Computed values

ordered Cd0.5Mg0.5Te (space group P3m1) was studied in r2SCAN, where its computed band gap equals 1.84 eV.
Within GW (G₀W₀@PBE), tungsten diselenide (WSe2) (space group P63/mmc) (lattice fixed to that of WS2) (remark: doubtful) is found to have a computed band gap of 1.01 eV. Experiment gives unstrained WSe2 (2H, P63/mmc) a band gap of 1.2 eV (bulk, indirect).
Within HSE06@PBE, KH3F4 (space group R-3c) (+4.5% uniaxial strain along [1-100]) is found to have a computed band gap of 9.57 eV.
GeSb2S4 (space group R-3m) was studied in rev-vdW-DF2, where its computed band gap equals 0.00 eV.
Within HSE06, Ti2ZrO6 (space group Immm) is found to have a computed band gap of 2.98 eV.
Within PW91, magnesium hafnate (MgHfO3) (space group R3m) (lattice fixed to that of MgTiO3) is found to have a computed band gap of 1.93 eV.
Hf3P2S3 (space group P-62m) (+3.6% uniaxial strain along [11-20]) was studied in RPBE, where its computed band gap equals 0.00 eV.
ordered Hf0.5Zr0.5O2 (space group Cmmm) was studied in GW (G₀W₀@PBE), where its computed band gap equals 5.14 eV.